1. Ba3HgTe3 in P4/nmm, #129, neutral vacant Te site (Va_Te), at the Te-rich extreme: r²SCAN+rVV10 formation energy E_f 3.56 eV
2. Hg3Te2Se in P42/mmc, #131: r²SCAN+rVV10 D_calc 6.31 g/cm³, decomposition energy (negative if stable) 156 meV atom⁻¹, E_coh 1.69 eV atom⁻¹, density of states at the Fermi energy 0.01 per eV per atom
3. HfMnIr2 in Fm-3m: r2SCAN mean atomic volume 15.8 A^3/atom
4. Hf5AgSn3 in P63/mcm: r2SCAN K0 124 GPa
5. Sc15Zr21B4C36 in P4mm, #99, (001) face: r2SCAN E_surf 1.64 J m⁻²
6. Na2ZrSe3 in C2/m, #12: HSE06 net magnetic moment μ 0.00 Bohr magnetons per atom
7. Ca2GeO4 in Pnma: HSE06 ΔHf -2.65 eV atom⁻¹
8. Ba3O2(O2) in I4mm: r2SCAN mean atomic volume 20.0 A^3/atom
9. K3SnBS5 in P21/m, #11: r²SCAN+rVV10 net magnetic moment μ 0.00 Bohr magnetons per atom
10. Ag3SbO4 in P4122, #91: r2SCAN mean atomic volume 13.9 A^3/atom
11. GaAl(BO3)2 in Cc, #9: r2SCAN D_calc 3.29 g/cm³, decomposition energy (negative if stable) 96 meV atom⁻¹, E_coh 6.14 eV atom⁻¹
12. Cs4Na2La2H3F9 in Pm-3m: r2SCAN mean atomic volume 20.1 A^3/atom
13. Ba4La2Cu5TaO14 in P4/mbm, #127, O interstitial (O_i): r2SCAN single-atom oxygen binding energy in the host 1.18 eV, effective volume of one added oxygen atom -0.3 Å^3, change in total magnetic moment of the cell on adding one O atom 0.00 μ_B, absolute value of the volume change upon addition of a single oxygen atom 0.3 Å^3
14. Nb4FeOs3Sb4 in P-43m, #215: the study of doping limits (r²SCAN, against HSE06's band edges) EF − EV at the p-type doping limit -0.11 eV, n-type dopability limit below the conduction-band minimum (CBM) -0.39 eV
15. CsSc6Ta6Ge3C6Cl6 in P-62m, #189: r2SCAN ΔHf -1.27 eV atom⁻¹
16. CsLa8Au2Ge2As5Te2 in P-3m1, #164: r²SCAN+rVV10 modulus of rigidity 27 GPa, Young's modulus 70 GPa
17. Ca2Be(SeO4)F4 in I-4m2, #119: r2SCAN ΔHf -2.85 eV atom⁻¹
18. W3AlB3 in Cmcm, neutral Al vacancy, Al-rich: r2SCAN formation energy E_f 0.60 eV
19. Pt5Zn2Ge in Pbam, #55: r2SCAN modulus of rigidity 69.5 GPa, Young's modulus 188 GPa
20. K4Ba8SbAs3O4 in Pm, #6: HSE06 computed bandgap 1.17 eV
21. RbGa3O5 in Pmma, #51: derived from the study of a defect (r²SCAN, against HSE06's band edges), and from the study of self-trapping (r²SCAN, with the carrier's self-interaction removed) energy cost of replacing a hole with a proton -1.47 eV
22. Mg9Zn2As4Te5 in I-4m2, #119: r²SCAN+rVV10 modulus of rigidity 18 GPa, Young's modulus 49 GPa
23. Er7Os4Ag3 in P4/mmm, #123, neutral vacant Os site (Va_Os): r2SCAN (remark: 4f moments left out) change in total supercell magnetisation on introducing a vacancy 0.00 μ_B
24. NaCu6O8 in Fm-3m: r2SCAN K0 139 GPa
25. YCo14Ni6Al2B6 in R3m, #160: r2SCAN net magnetic moment μ 0.73 Bohr magnetons per atom
26. CaPd3Ti4O12 in Im-3, #204: r2SCAN self-trapping energy of the electron polaron 0.12 eV, electron polaron level below the CBM 0.79 eV
27. MnTiO4 in P-421m, #113: r²SCAN+U ΔHf -2.55 eV atom⁻¹
28. MgTi3O7 in P-1, #2: r2SCAN ΔHf -3.28 eV atom⁻¹
29. CsRbPt in P63/mmc, #194: r²SCAN+rVV10 modulus of rigidity 10 GPa, Young's modulus 26 GPa
30. ordered Ga0.5Al0.5Cl3 in P-31m, #162: r²SCAN+rVV10 net magnetic moment μ 0.00 Bohr magnetons per atom
31. AlIrTe4 in P2/m, #10: r²SCAN+D4 K0 58 GPa
32. TiGeF6 in R3, #146: r2SCAN ΔHf -3.07 eV atom⁻¹